Simulation summary

[r2SCAN] CsPdPtGe2 (#119): atomic volume = 26 Å^3/atom
[r2SCAN] CoNi2Pt2 (R-3m): atomic volume = 13 Å^3/atom